compound & system & functional & remark & most stable defect charge state with the Fermi energy at the top of the silicon valence band [e] & charge state of lowest formation energy at the Si conduction band minimum [e] \\
\hline
O dangling bond singly back-bonded to Si near the interface of SiO2 on an Si(111) substrate & 4.2 Å deep in a-SiO2, measured from interface 1 & DFT-HSE06 & one site in one model; shallow levels aren't counted; the defect moves or rebonds away from this site; its rebonding leaves an atom further out short of a bond & 1 & 0.00 \\
complex of hydrogen with silicon-site phosphorus close to where HfSiO4 meets (001)-oriented Si & interface 1 (HfSiO4 on the upper Si(001) face), 3.2 Å into the Si & DFT-r2SCAN & one site in one model; shallow levels aren't counted; its depth differs with its charge & 2 & 0.00 \\